Calculated properties

With r2SCAN+rVV10, we obtain for the reaction MoCl5 → MoCl4* + Cl* (opening one of the surface's Si-N bonds) on amorphous Si3N4 functionalized with fluorine at 4.3 atoms/nm² and NH at 4.3 groups/nm² (surface cell area 1.16 nm²) (remark: one patch of a glass that a learned potential made; the slab has a lower form) a d_TS(Mo–N) of the bond formed in the reaction of 2.00 angstrom, a d_TS(Cl–Si) of the bond formed in the reaction of 2.21 angstrom, a d_TS(Mo–Cl) of the bond cleaved in the reaction of 2.78 angstrom, a d_TS(N–Si) of the bond cleaved in the reaction of 2.41 angstrom and a lower bound on the imaginary frequency along the reaction coordinate at the transition state of 153 cm^-1.
With r2SCAN+rVV10, we obtain for the reaction Mo(NMe2)4 → Mo(NMe2)3* + NMe2* (Mo(NMe2)4 = tetrakis(dimethylamido)molybdenum) on clean (111) facet of Pt (surface cell area 1.07 nm²) (remark: crowded by its periodic images; its electronic state is in doubt; other bonds change too) a d_TS(Mo–N) of the bond cleaved in the reaction of 2.73 angstrom and a lower bound on the imaginary frequency along the reaction coordinate at the transition state of 43 cm^-1.